## H in an interstitial position in amorphous In-Ga-Sn-Zn oxide (In:Ga:Sn:Zn = 2:1:1:2), 145-atom sample no. 6
HSE06 (relaxed in HSE06) + transition-state theory with r²SCAN prefactors results
remark: a learned potential made the glass; the activation energy is too high, to judge by measurements on In-Ga-Zn oxides
Arrhenius activation energy of the defect diffusivity (q = +1, 100–400 °C): 1.66 eV
log10 of the pre-exponential factor of the diffusion coefficient in cm²/s, q = +1, from 100 to 400 °C: 0.1

## interstitial H in amorphous In2O3 (in cells of 150 atoms), 150-atom sample no. 6
DD-PBE0 + transition-state theory with r²SCAN prefactors results
remark: a learned potential made the glass; the activation energy is too high, to judge by measurements on In-Ga-Zn oxides
Arrhenius activation energy of the defect diffusivity (q = +1, 100–400 °C): 1.48 eV
log10 of the pre-exponential factor of the diffusion coefficient in cm²/s, q = +1, from 100 to 400 °C: -0.7

## amorphous indium tin zinc oxide (In:Sn:Zn = 3:1:2 in atomic ratio) with interstitial hydrogen, 145-atom sample no. 5
HISS + transition-state theory with r²SCAN prefactors results
remark: a learned potential made the glass; the activation energy is too high, to judge by measurements on In-Ga-Zn oxides
Arrhenius activation energy of the defect diffusivity (q = +1, 100–400 °C): 1.35 eV
log10 of the pre-exponential factor of the diffusion coefficient in cm²/s, q = +1, from 100 to 400 °C: -0.9

## hydrogen interstitial (H_i) in amorphous In-Mg oxide with In:Mg = 5:1, 145-atom sample no. 1
DD-PBE0 + transition-state theory with r²SCAN prefactors results
remark: a learned potential made the glass; the activation energy is too high, to judge by measurements on In-Ga-Zn oxides
Arrhenius activation energy of the defect diffusivity (q = +1, 100–400 °C): 1.24 eV
log10 of the pre-exponential factor of the diffusion coefficient in cm²/s, q = +1, from 100 to 400 °C: -2.4